First-principles data

Y₆GaBCPb (P4mm) / DFT-PBE (remark: doubtful: it includes the strain energy of another functional's geometry) / alloy formation enthalpy from the P4/mmm parent compounds Y₆GaB₂Pb and Y₆GaC₂Pb: -3.718 meV/atom